Computed values

Compound & Space group & System & Theory & Remark & Result \\
\hline
Si$_{4}$GeC$_{3}$ & P-43m & Si$_{\mathrm{i}}^{×}$ center, supercell of 32 atoms & GGA-PBE & - & density of states within about 0.4 eV of the Fermi level 0.078 states/eV per atom \\
NbV2WSi8 & Pmmm & - & PW91 & - & density of states within about 0.4 eV of the Fermi level 0.344 states/eV per atom \\
A15 Nb$_{3}$Ga & - & V$_{\mathrm{Ga}}^{×}$ center, supercell of 32 atoms & r²SCAN & - & density of states within about 0.4 eV of the Fermi level 1.183 states/eV per atom \\
VNbO$_{4}$ & I4$_{1}$md & neutral antisite vanadium on the Nb sublattice, supercell of 36 atoms & GGA-PBEsol & - & density of states within about 0.4 eV of the Fermi level 0.422 states/eV per atom; spin polarisation near the Fermi level 80.68 %; net spin moment of the cell 12 μB; largest spin moment on one atom 1.289 μB \\
Pb3Ge8C & Pm & P substituting for Ge (site 7 of 8), 12.5% P & LDA & - & density of states within about 0.4 eV of the Fermi level 0.330 states/eV per atom \\
Li$_{3}$Ag$_{5}$ & P3m1 & - & GGA-PBEsol & - & density of states within about 0.4 eV of the Fermi level 0.317 states/eV per atom \\
TiMoAl$_{10}$ & P312 & V$_{\mathrm{Al}}^{×}$ center (site 3 of 5), supercell of 36 atoms & LDA & doubtful & density of states within about 0.4 eV of the Fermi level 0.592 states/eV per atom \\
NiAs-type NiBi & P63/mmc & neutral Bi-on-Ni antisite, 32-atom cell & r²SCAN & - & density of states within about 0.4 eV of the Fermi level 0.564 states/eV per atom \\
Fe7Ru & P-6m2 & - & GGA-PBEsol & doubtful & density of states within about 0.4 eV of the Fermi level 1.223 states/eV per atom \\
Au$_{4}$In$_{7}$Sb & Amm2 & V$_{\mathrm{In}}^{×}$ center (site 2 of 5), supercell of 24 atoms & GGA-PBEsol & - & density of states within about 0.4 eV of the Fermi level 0.363 states/eV per atom \\
SrPd$_{2}$Ge$_{2}$ & I4/mmm & V$_{\mathrm{Pd}}^{×}$ center, supercell of 25 atoms & GGA-PBEsol & - & density of states within about 0.4 eV of the Fermi level 0.546 states/eV per atom \\
Ba$_{2}$CuO$_{2}$Te & P4/mmm & V$_{\mathrm{Ba}}^{×}$ center, supercell of 24 atoms & GGA-PBE & - & density of states within about 0.4 eV of the Fermi level 0.463 states/eV per atom \\
Zr$_{2}$CSe & R-3m & - & GGA-PBE & doubtful & density of states within about 0.4 eV of the Fermi level 0.311 states/eV per atom \\
HfTeSe & P3m1 & Cl substituting for Se, 1 in 9 & PBE+D3(BJ) & - & density of states within about 0.4 eV of the Fermi level 0.250 states/eV per atom \\
Ni2MnIn & Fm-3m & neutral In vacancy, 32-atom cell & GGA-PBE & - & density of states within about 0.4 eV of the Fermi level 0.703 states/eV per atom; spin polarisation near the Fermi level -28.50 %; net spin moment of the cell 33.72 μB; largest spin moment on one atom 3.649 μB \\
ZrMoS$_{4}$ & P-6m2 & I$_{\mathrm{S}}$ center (next to 3 Zr), -1.6% (0001) epitaxial strain, dopant fraction 1/16 & GGA-PBEsol & - & density of states within about 0.4 eV of the Fermi level 0.244 states/eV per atom \\